DFT results

## IrPa2As (R-3m, No. 166)
r2SCAN meta-GGA results
theoretical E_g: 0.00 eV

## NiFe2O4 (NFO) (C2, No. 5)
r2SCAN+U results
density ρ: 5.31 g/cm³
energy relative to competing phases: 77 meV per atom
observed: NiFe2O4 (spinel, Fd-3m): density 5.268 g/cm³

## Al2Be2O5 (C2221, No. 20)
HSE06 hybrid DFT results
theoretical E_g: 8.01 eV

## AlNaPo2 (I4/mcm, No. 140)
HSEsol results
net magnetic moment μ: 0.00 Bohr magnetons per atom